Computed values

ZB gallium arsenide, Sn_Ga-H_i, charge +1, spin 1/2, about C3v symmetry, nucleus: As with 4 Ga at 2.45 Å, 6.22 Å from the atom with the most spin, mean of 3 alike by HSE06 (remark: this charge is never the stable one) => CQ(⁷⁵As) 7.86 MHz, asymmetry parameter η 0.50, spin density integrated over the atom's Voronoi cell 0.019 electrons, Ns↑ − Ns↓ in the atom's PAW sphere 0.001 electrons, PAW-sphere p spin population of the atom 0.010 electrons